Calculated properties

[DFT (PBEsol)] CaH₄Mg₃P₄ [P2, #3]: static dielectric constant = 12.4
[r2SCAN meta-GGA] Rb2ScGaBr6 [R-3]: static dielectric constant = 17.9
[r2SCAN meta-GGA] Mg2Sn2Se3Te [Cm], -1% biaxial strain in the (100) plane (remark: doubtful): static dielectric constant = 80.4
[DFT (PBEsol)] LaTe₂ [C2/m, #12], uniaxial [100] strain of -0.75% (remark: doubtful): static dielectric constant = 27.4
[DFT (PBEsol)] Cd₂MgTe₄Zn [Pmm2, #25] (remark: doubtful): static dielectric constant = 10.6
[r2SCAN meta-GGA] Sn3PO4F3 [P1], on the lattice of Ge3PO4F3: static dielectric constant = 16.6
[DFT (PBEsol)] Li3BrICl [Cc]: static dielectric constant = 5.1
[r2SCAN+D3(BJ)] antifluorite Li₂Te [Fm3̄m, #225], (001) biaxial strain, ε = -1%: static dielectric constant = 7.6